A Sn dopant on a Hf site complexed with an interstitial H atom (Sn_Hf–H_i) in m-HfO2 (charge 0, spin 1/2, about C1 symmetry, nucleus: Sn with 6 O at 2.05 to 2.34 Å, part of the defect and with the most spin) was studied in PBEsol on HSE06 geometries (remark: this charge is never the stable one), where its local spin population from Voronoi analysis equals 0.359 electrons. Interstitial O in alpha-quartz SiO2 (P3221) (charge +1, spin 1/2, about C1 symmetry, nucleus: Si with 4 O at 1.57 to 1.78 Å, 1.78 Å from the atom with the most spin) was studied in DD-PBE0 on HSE06 geometries, where its local spin population from Voronoi analysis equals -0.002 electrons. Within HSE06 hybrid DFT, a substitutional Au atom complexed with an interstitial H atom (Au_Si–H_i) in c-Si (charge -1, spin 1/2, about C1 symmetry, nucleus: Si with 4 Si at 2.36 to 2.37 Å, 3.81 Å from the atom with the most spin) is found to have a local spin population from Voronoi analysis of 0.035 electrons, a s-projected spin magnetization within the atom's PAW sphere of 0.003 electrons, a spin-up minus spin-down p occupation in the atom's PAW sphere of 0.013 electrons and a d-projected spin magnetization within the atom's PAW sphere of 0.001 electrons. A vacancy of C in 4H-SiC (P63mc) (4H polytype, charge +1, spin 1/2, on the quasi-cubic site of C, about Cs symmetry, nucleus: C with 4 Si at 1.86 to 1.89 Å, 4.87 Å from the atom with the most spin, mean of 4 alike) was studied in r2SCAN on HSE06 geometries, where its local spin population from Voronoi analysis equals 0.027 electrons. An interstitial F atom (F_i) in zinc-blende Si0.5Ge0.5 (an ordered alloy, charge 0, spin 1/2, about Cs symmetry, nucleus: Si with 4 Ge at 2.40 to 2.41 Å, 5.99 Å from the atom with the most spin, mean of 6 alike) was studied in DD-PBE0 on HSE06 geometries (remark: this charge is never the stable one), where its local spin population from Voronoi analysis equals 0.009 electrons. A C dopant on a N site complexed with a P dopant on a Si site (CN–PSi) in β-Si3N4 (charge +1, spin 1/2, on the N site with 3 Si at a mean 1.73 Å, about Cs symmetry, nucleus: Si with 4 N at 1.72 to 1.78 Å, 4.28 Å from the atom with the most spin, mean of 2 alike) was studied in PBEsol on HSE06 geometries, where its local spin population from Voronoi analysis equals 0.001 electrons. Interstitial O next to interstitial O in α-Al2O3 (R-3c) (charge +1, spin 1/2, about C1 symmetry, nucleus: Al with 5 O at 1.77 to 2.11 Å, 2.48 Å from the atom with the most spin) was studied in r2SCAN on HSE06 geometries, where its local spin population from Voronoi analysis equals -0.002 electrons. Within PBEsol on HSE06 geometries, a N vacancy complexed with an interstitial H atom (V_N–H_i) in orthorhombic Si2N2O (No. 36) (charge +1, spin 1/2, about C1 symmetry, nucleus: Si with 1 O at 1.66 Å and 3 N at 1.71 to 1.72 Å, 3.1 Å from the atom with the most spin) (remark: this charge is never the stable one) is found to have a local spin population from Voronoi analysis of 0.005 electrons.